{"compound": "Cl3Rb", "space_group": "Pnma", "method": "r2SCAN+rVV10", "volumetric mass density [g cm⁻³]": 2.75, "decomposition energy (negative if stable) [meV per atom]": -39, "E_coh [eV/atom]": 2.49}
{"compound": "Ga2MgO4", "space_group": "R-3m", "method": "HSE06", "computed energy gap [eV]": 2.97}